First-principles data

Formula, Space group, Functional, Result
monoclinic Ti₄AlSb, C2/m, r²SCAN, shear modulus 70.2 GPa; elastic modulus 177 GPa; transverse contraction ratio 0.26; mass density 5.43 g/cm³; K 123 GPa; universal anisotropy index A^U 0.67
tetragonal La₂MgRh₃Ge₄, P-4m2, r²SCAN, DOS at EF 0.59 per eV per atom
monoclinic Na₃Cd₂PaS₆, C2/m, r2SCAN shifted to the HSE06 gap, n∞ 2.30; electronic part of the relative permittivity (εel) 5.28; real part of the complex refractive index at 589 nm 2.43; zero-frequency electronic birefringence Δn(0) 0.114; birefringence value (Δn) at λ = 589 nm 0.155; Abbe's number 12
stillwellite PrSiBO₅, -, r2SCAN shifted to the HSE06 gap, n∞ 1.75; electronic part of the relative permittivity (εel) 3.08; real part of the complex refractive index at 589 nm 1.77; zero-frequency electronic birefringence Δn(0) 0.022; birefringence value (Δn) at λ = 589 nm 0.024; Abbe's number 67